First-principles data

formula & case & theory & remark & ⁶⁷Zn C_Q [MHz] \\
\hline
amorphous InGaZnO4 of low density (4.75 g/cm³) & Zn atom (bonded to 4 O; 3.81 Å from the defect) at interstitial H (charge -1; as H on metal; nearest metals Zn at 1.6 Å, In at 2.5 Å, Zn at 2.7 Å, Zn at 3.0 Å and In at 3.1 Å) & HSE06 on r2SCAN geometries & such values missed their lab check; a learned potential made the glass; usually not the lowest form at this charge; includes a lasting rearrangement of the glass & -18.6 \\